We ran rVV10 on the La-Cu-Zn compound La2CuZn (No. 160) and found that its volume is 26.6 Å3/atom. When CaO (burnt lime) (No. 194) is calculated with r2SCAN, the G_Hill is 35.90 GPa, the Hill-averaged Young's modulus is 95.53 GPa, the total energy with respect to the NaCl-type structure is 104.7 meV atom⁻¹ and the νH is 0.330. Measurements on CaO (Fm-3m) find a Young's modulus of 181 GPa (polycrystal, 273 K). Measurements on CaO (lime, Fm-3m) find a shear modulus of 81.2 GPa (298 K). Measurements on CaO (rock salt, Fm-3m) find a Poisson's ratio of 0.223 (273 K, Hill average of single-crystal constants, ultrasonic pulse). We ran PBEsol on MgCu2SiS4 (No. 121) and found that its static relative permittivity is 9.1. We ran r2SCAN on Ca2N2H (No. 15) (cell parameters taken from Ba2N2H) and found that its min. optical phonon freq. at Γ (imag. as negative) is -191.3 1/cm.